Calculated properties

compound; space group; case; theory; workfunction [eV]
ScPtAl; Pnma; (201) surface; r²SCAN; 3.79
LiCa3Ga3; C2/m; (10-1) surface; r²SCAN; 2.57
(111) tetragonal Ti3P surface; P42/n; -; r²SCAN; 3.76
(11-20) hexagonal SrAu4Zn6 surface; P-6m2; -; r²SCAN; 4.09
(10-10) hexagonal OsAl3 surface; P63/mmc; -; r²SCAN; 4.26
(310) cubic Mo3Re2C surface; P4132; -; r²SCAN; 4.65
(110) orthorhombic CuHg2Te3 surface; Imm2; -; r2SCAN+rVV10; 4.89
(331) cubic MnFeCo2 surface; Fm-3m; -; r²SCAN; 4.32
(0001) trigonal Au2Al3 surface; P-3m1; -; r²SCAN; 4.42
RhPd2Be3; P4/mmm; (103) surface; r²SCAN; 4.80
(01-18) rhombohedral Fe6CoGe surface; R-3m; -; r²SCAN; 4.74
(0001) trigonal PbIr2O6 surface; P-31m; -; r²SCAN; 4.75
(010) orthorhombic TaWMo surface; Fmm2; -; r²SCAN; 4.72
(111) tetragonal VMo5B4 surface; P4/m; -; r²SCAN; 4.73
(21-32) hexagonal V5Ge3C surface; P63/mcm; -; r²SCAN; 4.21
(31-2) monoclinic Y4ZrN5 surface; C2/m; -; r²SCAN; 1.86